Calculated properties

## cyclo[CCH(O)CH2CHCHCH] adsorbed on Ru(10-11)
rev-vdW-DF2 results
net Bader charge of the adsorbate: -1.07 e
adsorbate-induced work function change, one adsorbate per 0.93 nm²: -0.74 eV
highest harmonic vibrational frequency of the adsorbate: 2981 cm-1

## MoHBr3* on Mo(110)
rev-vdW-DF2 results
remark: some starts fell apart, so it may be short-lived
net Bader charge of the adsorbate: -1.45 e
adsorbate-induced work function change, one adsorbate per 1.12 nm²: -0.50 eV
highest harmonic vibrational frequency of the adsorbate: 1375 cm-1

## Ni(CO)3 on the Al/Ni-terminated (110) surface of NiAl
rev-vdW-DF2 results
net Bader charge of the adsorbate: -0.77 e
adsorbate-induced work function change, one adsorbate per 0.94 nm²: 0.40 eV
highest harmonic vibrational frequency of the adsorbate: 2045 cm-1

## InMe3 adsorbed on amorphous SiO2 with 4.1 Si-CH3 per nm², coverage 0.69 per nm², intact
r2SCAN+rVV10 results
remark: one small patch, and a learned potential made the glass; at best metastable, as a reacted form is lower in r2SCAN+rVV10
net Bader charge of the adsorbate: -0.01 e
adsorption-induced vacuum level shift: 0.34 eV

## W(NtBu)2(NMe2)2 adsorbed on Si(111), with one CH3 on each top Si atom, intact molecule, surface coverage 0.65 nm^-2
r2SCAN+rVV10 results
net Bader charge of the adsorbate: 0.00 e
adsorption-induced vacuum level shift: -0.09 eV

## CH3C(O)CCCH2 adsorbed on Ru/Si-terminated CsCl-type RuSi(110)
rev-vdW-DF2 results
net Bader charge of the adsorbate: -1.69 e
adsorbate-induced work function change, one adsorbate per 0.97 nm²: -0.74 eV
highest harmonic vibrational frequency of the adsorbate: 3054 cm-1

## SiH3SiH adsorbed on C54-TiSi2(111) with Si termination
rev-vdW-DF2 results
net Bader charge of the adsorbate: -0.08 e
adsorbate-induced work function change, one adsorbate per 1.36 nm²: -0.12 eV
highest harmonic vibrational frequency of the adsorbate: 2151 cm-1

## AsH3 adsorbed on bare monoclinic HfO2(-111), coverage 0.76 per nm², intact
r2SCAN+rVV10 results
net Bader charge of the adsorbate: 0.07 e
adsorption-induced vacuum level shift: -0.40 eV

## NO adsorbed on bare RuAl(110), coverage 1.00 per nm², intact
r2SCAN+rVV10 results
remark: at best metastable, as a reacted form is lower in r2SCAN+rVV10
net Bader charge of the adsorbate: -0.34 e
Φ(with adsorbate) − Φ(without adsorbate): 0.05 eV
size of the Hirshfeld-partitioned spin moment on the adsorbed species: 0.00 Bohr magnetons

## SiH3SiHSiH3 adsorbed at the (011) face of IrSi with Si termination (axis convention b < a < c)
rev-vdW-DF2 results
remark: an adsorbate has partly split; some starts fell apart, so it may be short-lived
net Bader charge of the adsorbate: 0.67 e
adsorbate-induced work function change, one adsorbate per 1.57 nm²: -0.25 eV
highest harmonic vibrational frequency of the adsorbate: 2147 cm-1

## 2,4-pentanedione (enol form) adsorbed on the bare (100) surface of TiN, intact molecule, surface coverage 0.86 nm^-2
r2SCAN+rVV10 results
net Bader charge of the adsorbate: -1.18 e
Φ(with adsorbate) − Φ(without adsorbate): 0.40 eV

## MoO2(NH2)Cl2 bound to the (001) face of β-Mo2N terminated by both molybdenum and nitrogen
rev-vdW-DF2 results
net Bader charge of the adsorbate: -1.62 e
adsorbate-induced work function change, one adsorbate per 1.08 nm²: 1.33 eV
highest harmonic vibrational frequency of the adsorbate: 3446 cm-1

## CH3C(O)O adsorbed on Ir(111) precovered with 9.7 O per nm², 1.03 nm² cell
rev-vdW-DF2 results
remark: the layer rearranges into a higher form than its reference, and a lower one may exist; the search may have missed a lower arrangement of the layer
net Bader charge of the adsorbate: -0.40 e
change in surface work function after adsorption: -0.83 eV
highest harmonic vibrational frequency of the adsorbate: 3079 cm-1

## CH2C adsorbed on Al-terminated γ-TiAl(110)
rev-vdW-DF2 results
net Bader charge of the adsorbate: -2.10 e
adsorbate-induced work function change, one adsorbate per 1.37 nm²: -0.01 eV
highest harmonic vibrational frequency of the adsorbate: 2996 cm-1

## adsorbed ethanol on the bare (0001) surface of cobalt, intact molecule, surface coverage 1.19 nm^-2
r2SCAN+rVV10 results
net Bader charge of the adsorbate: 0.00 e
Φ(with adsorbate) − Φ(without adsorbate): -1.18 eV
size of the Hirshfeld-partitioned spin moment on the adsorbed species: 0.03 Bohr magnetons

## CHC(O)CHO* on Cu(111)
rev-vdW-DF2 results
net Bader charge of the adsorbate: -0.83 e
adsorbate-induced work function change, one adsorbate per 0.9 nm²: 0.44 eV
highest harmonic vibrational frequency of the adsorbate: 2897 cm-1

## CH3NH adsorbate on Si-terminated RhSi(011) with the MnP structure (lattice axes b < a < c)
rev-vdW-DF2 results
net Bader charge of the adsorbate: -0.69 e
adsorbate-induced work function change, one adsorbate per 1.58 nm²: -0.27 eV
highest harmonic vibrational frequency of the adsorbate: 3452 cm-1

## BC on the Ni/Si-terminated (111) surface of NiSi
rev-vdW-DF2 results
net Bader charge of the adsorbate: -2.19 e
adsorbate-induced work function change, one adsorbate per 1.16 nm²: 0.05 eV
highest harmonic vibrational frequency of the adsorbate: 1059 cm-1

## Al(CH3)* on Rh(211)
rev-vdW-DF2 results
net Bader charge of the adsorbate: 1.25 e
adsorbate-induced work function change, one adsorbate per 1.07 nm²: -0.06 eV
highest harmonic vibrational frequency of the adsorbate: 3019 cm-1

## Ta(NMe2)5 adsorbed on hydroxylated anatase TiO2(001), with 4.7 terminal OH per nm², intact molecule, surface coverage 0.78 nm^-2
r2SCAN+rVV10 results
remark: the gap nearly closes, so it's sensitive to the cell and method; the real surface's reconstruction is left out; at best metastable, as a reacted form is lower in r2SCAN+rVV10
net Bader charge of the adsorbate: 0.11 e
adsorption-induced vacuum level shift: -0.52 eV

## Pt(CH2)(CH3) adsorbed on Si-terminated PtSi(011) (axes b < a < c)
rev-vdW-DF2 results
net Bader charge of the adsorbate: -1.45 e
adsorbate-induced work function change, one adsorbate per 1.58 nm²: -0.11 eV
highest harmonic vibrational frequency of the adsorbate: 3018 cm-1

## AlEt3 adsorbed on amorphous Si3N4 with 4.3 NH2 and 4.3 NH per nm², coverage 0.86 per nm², intact
r2SCAN+rVV10 results
remark: one small patch, and a learned potential made the glass; the surface is metastable, as it has a lower form
net Bader charge of the adsorbate: -0.02 e
adsorption-induced vacuum level shift: 1.09 eV

## SiHBr adsorbed on Si-terminated ZrSi2(021) (axes c < a < b)
rev-vdW-DF2 results
net Bader charge of the adsorbate: -0.13 e
adsorbate-induced work function change, one adsorbate per 0.92 nm²: 0.04 eV
highest harmonic vibrational frequency of the adsorbate: 2092 cm-1

## CHCHC adsorbed on Al-terminated θ-CuAl2(001)
rev-vdW-DF2 results
net Bader charge of the adsorbate: -2.75 e
adsorbate-induced work function change, one adsorbate per 1.46 nm²: 0.10 eV
highest harmonic vibrational frequency of the adsorbate: 3002 cm-1

## SiH2 adsorbate on CoSi2(111), Si-terminated
rev-vdW-DF2 results
net Bader charge of the adsorbate: 0.15 e
adsorbate-induced work function change, one adsorbate per 1.12 nm²: -0.17 eV
highest harmonic vibrational frequency of the adsorbate: 2127 cm-1

## SiH4 adsorbed on fluorinated hexagonal La2O3(0001), with 15.0 F per nm², intact molecule, surface coverage 0.83 nm^-2
r2SCAN+rVV10 results
remark: one of several forms of this termination; the surface is metastable, as it has a lower form
net Bader charge of the adsorbate: 0.03 e
adsorption-induced vacuum level shift: -0.17 eV

## SiMe2(NMe2)2 adsorbed on diamond(100)-(2×1), with one H on each dimer atom, intact molecule, surface coverage 0.99 nm^-2
r2SCAN+rVV10 results
net Bader charge of the adsorbate: -0.01 e
adsorption-induced vacuum level shift: -0.13 eV

## dicobalt hexacarbonyl tert-butylacetylene adsorbed on hydroxylated bixbyite Y2O3(111), with 3.1 bridging OH per nm², intact molecule, surface coverage 0.52 nm^-2
r2SCAN+rVV10 results
net Bader charge of the adsorbate: -0.37 e
adsorption-induced vacuum level shift: 0.94 eV

## fluorinated wz-ZnO(10-10) (11.9 F/nm²) with adsorbed HBr, intact molecule, surface coverage 0.75 nm^-2
r2SCAN+rVV10 results
remark: the surface is metastable, as it has a lower form; at best metastable, as a reacted form is lower in r2SCAN+rVV10
net Bader charge of the adsorbate: 0.04 e
adsorption-induced vacuum level shift: -0.09 eV

## SiH adsorbed on Si-terminated TaSi2(10-12)
rev-vdW-DF2 results
net Bader charge of the adsorbate: -0.21 e
adsorbate-induced work function change, one adsorbate per 1.53 nm²: -0.05 eV
highest harmonic vibrational frequency of the adsorbate: 2104 cm-1